[MACE-MPA-0 (machine-learned potential)] Cs2Li2ThSe4 (C2/m), neutral Cs vacancy, 27-atom supercell, elemental reference states: E_f = 1.91 eV
[r2SCAN] OsGa2 (001) surface (Fddd), 6.5 Å thick film: surface energy σ = 1.96 J m-2
[TM] Cu3NiSe4 (P-43m): E_form = -0.07 eV per atom
[PET-OMat-S (machine-learned potential)] ZrTi2Mn (110) surface (P4/mmm), 4.2 Å thick film: surface energy σ = 1.51 J m-2
[HSE06+D3(BJ)] SnPt2S2Se4 (Cm): calculated widest gap in the density of states around E_F = 1.090 eV, calculated highest occupied to lowest unoccupied eigenvalue gap = 1.090 eV
[r2SCAN] Li2BeGeSe4 (I-4): V/N = 21.7 Å^3/atom
[r2SCAN] La2STe2 (Cmc21), (110) surface, 8.7 Å film: electron affinity (EA) = 3.59 eV
[PBEsol] Na2Nb2Se3S (P3m1), neutral H interstitial, 32-atom cell, from the pure elements: E_f = 0.46 eV